DFT results

| Crystal | Symmetry | measured | Theory | Remark | Result |
|---|---|---|---|---|---|
| Li1 Pm1 S2 | R-3m, No. 166 | - | hybrid DFT (HSE06) | 4f levels left out | calculated least direct gap 3.58 eV |
| Ac2 Cr1 O8 Te1 | P-1, No. 2 | - | hybrid DFT (HSE06) | - | calculated least direct gap 2.41 eV; calculated band gap with spin-orbit coupling 2.41 eV |
| Na1 Rb3 S2 | Ibam, No. 72 | - | hybrid DFT (HSE06) | - | calculated least direct gap 3.09 eV; calculated band gap with spin-orbit coupling 3.09 eV |
| C12H10N2O3 | P-1, No. 2 | - | hybrid DFT (HSE06) | - | calculated least direct gap 3.00 eV; calculated band gap with spin-orbit coupling 2.96 eV |
| Ag1 Cl6 Li1 Pt1 | P-31c, No. 163 | - | hybrid DFT (HSE06) | - | calculated least direct gap 2.58 eV; calculated band gap with spin-orbit coupling 2.53 eV; calculated least direct gap with spin-orbit coupling 2.59 eV |
| O4 Ti1 Zn2 | C2, No. 5 | O4 Ti1 Zn2 (cubic inverse spinel, Fd-3m): optical gap = 3.44 eV (direct Tauc plot, phase assigned within multiphase powder, diffuse reflectance Tauc plot), optical gap = 3.56 eV (direct Tauc plot, phase assigned within multiphase powder, diffuse reflectance Tauc plot) | hybrid DFT (HSE06) | - | calculated least direct gap 4.09 eV; calculated band gap with spin-orbit coupling 3.95 eV |
| Sr2PbF6 | Immm | - | hybrid DFT (HSE06) | - | calculated least direct gap 6.76 eV; calculated band gap with spin-orbit coupling 5.86 eV; calculated least direct gap with spin-orbit coupling 6.27 eV |
| Ce1 Co1 H6 | R-3m, No. 166 | - | DFT (r2SCAN) | - | calculated least direct gap 0.50 eV |